First-principles data

Compound; System; Method; Remark; Result
Si on Se's site in free-standing monolayer 2H-WSe2; -; hybrid DFT (HSE06); not checked against measurements; formation energy when neutral (from diamond-structure Si and solid Se) 3.17 eV
amorphous SiO2 with 4.1 OH per nm²; "reaction O-[C3H9Si]* + MoCp2H2 → O-MoH(C5H5)2* + [C3H9Si]H (MoCp2H2 = bis(cyclopentadienyl)dihydridomolybdenum) at a full inhibitor layer of (dimethylamino)trimethylsilane (bound by SiMe3(NMe2) + H* → SiC3H9* + C2H7N; 2.8 per nm²), 1.45 nm² cell"; r²SCAN+rVV10; "a spectator ligand has slipped on or left its metal; one patch of a glass that a learned potential made; the slab has a lower form"; "partial charge of the reacting O atom at the transition state from Bader analysis -1.58 e; partial charge of the reacting Si atom at the transition state from Bader analysis 2.93 e; partial charge of the reacting Mo atom at the transition state from Bader analysis 1.52 e; partial charge of the reacting H atom at the transition state from Bader analysis -0.58 e"
TiO₂ in its rutile form; film with -0.5% biaxial strain in the (001) plane, P42/mnm symmetry, ideal rutile frame with a ≤ b, single-domain state at constant strain and 0 K; r²SCAN+rVV10 with PBEsol's Born charges and ε∞; "this method missed its lab check; functionals disagree over twofold along one direction; undoped rutile TiO2 comes out much too soft"; "isotropic average of the static dielectric tensor 271; static dielectric constant εs normal to the film plane 368; static k-value in the a direction 223; zero-frequency dielectric constant for E ∥ b 223; static dielectric constant along c 368"
freestanding (111)-oriented cubic fluorite CeO₂ (Fm-3m) film 5 cation layers thick; H₂O uptake: 3 per 51 Å² per face; r²SCAN on r²SCAN+rVV10 geometries; "not checked against measurements; sensitive to the arrangement of H"; size of the vacuum-level shift from one face to the other 0.43 eV
reaction Ti(N(CH3)2)4* + H* → Ti(N(CH3)2)3* + HN(CH3)2* on Al-terminated γ-TiAl(110); -; rev-vdW-DF2; this method puts whole depositions too far uphill; reaction energy for separately adsorbed reactants and products -0.90 eV
the aqueous equilibrium [Cu(H2O)4]⁺ + C4H5NO4²⁻ ⇌ [Cu(C4H5NO4)(H2O)]⁻ + 3 H2O; ligand, in any protonation state: iminodiacetate; ωB97M-V/SMD//B3LYP-D4 with 12 explicit outer waters; "this method missed its lab check; the method's mean absolute error on like measurements is 1.8 log units; a structure keeps a stray imaginary mode"; "log10 of the complex formation constant at 25 °C 6.2; ΔrG⦵(25 °C) -35.6 kJ mol⁻¹"
Hf(NH₃)F₃ on the Hf/N-terminated (100) surface of HfN; -; r²SCAN+rVV10//rev-vdW-DF2; "the same calculation in rev-vdW-DF2 missed its lab check; the program warned about an electronic state"; ΔEf [Hf(s), HF(g), NH₃(g), H₂(g) reference] -8.54 eV
gas-phase reaction Si(CH3)2(N(CH3)2)2 + cyclo[NHSiH2NHSiH2] → Si(CH3)2(N(CH3)2)(NHSiH2NHSiH2N(CH3)2); "second reactant: a molecular model of a silazane ring of two Si; surface modeled: silicon nitride"; transition-state theory with Eckart tunneling on ωB97M-V//ωB97X-D3(BJ); "not checked against measurements; a structure keeps a stray imaginary mode"; "base-10 logarithm of the high-pressure-limit probability of reaction per collision at 100 °C -14.1; base-10 logarithm of the high-pressure-limit probability of reaction per collision at 200 °C -12.8; base-10 logarithm of the high-pressure-limit probability of reaction per collision at 300 °C -11.9; base-10 logarithm of the high-pressure-limit probability of reaction per collision at 400 °C -11.2"